Calculated properties

compound  space group  system  method  remark  substitution energy [eV]
In2Al2NP3  Pmm2, orthorhombic  Ge on the P site (Ge_P) (site 1 of 2), 1 in 12  DFT-HSE06  doubtful: it includes the strain energy of another functional's geometry  2.23
magnesium cadmium tin oxide Mg3CdSn2O8  C2/m, monoclinic  Al on the Sn site (Al_Sn), 1 in 4  DFT-HSE06  doubtful: it includes the strain energy of another functional's geometry  -1.37
Hf3ZrS3Se5  P1, triclinic  I on the Se site (I_Se) (site 1 of 5), 1 in 10  DFT (LDA)  doubtful: it includes the strain energy of another functional's geometry  -0.06
intermetallic Ca2AgAl7  P4mm, tetragonal  Li on the Ag site (Li_Ag), 1 in 4  DFT-PBEsol  -  0.65
wolframite-type InVO4  P2/c  Cu substituting for In, 1 in 4  DFT-r2SCAN  -  4.01
gold tin antimonide Au3Sn2Sb2  C2/m, monoclinic  Pd on the Au site (Pd_Au) (7-fold site), 1 in 12  DFT (LDA)  doubtful: it includes the strain energy of another functional's geometry  -0.67
intermetallic TaRuCu2  I4/mmm, tetragonal  Mo on the Ru site (Mo_Ru), 1 in 9  SevenNet-l3i5 (machine-learned potential)  -  0.55
InGa5P3As3  Pmm2  Ge substituting for As (site 1 of 2), 1 in 6  DFT-PBEsol  -  1.19
beta-molybdenum digermanide  I4/mmm, tetragonal  Er on the Mo site (Er_Mo), 1 in 9  MACE-MPA-0 (machine-learned potential)  -  -0.05
titanium nickel carbide TiNiC  P-62m, hexagonal  Si on the C site (Si_C) (next to 3 Ni and 6 Ti), 1 in 9  DFT (LDA)  doubtful: it includes the strain energy of another functional's geometry  0.49
In8N3As5  I-4m2  Se substituting for As (site 1 of 2), 1 in 10  r2SCAN+SOC  doubtful: it includes the strain energy of another functional's geometry  -0.94
A15 V3Si  Pm-3n  Ni substituting for V, 1 in 24  DFT-r2SCAN  -  -0.31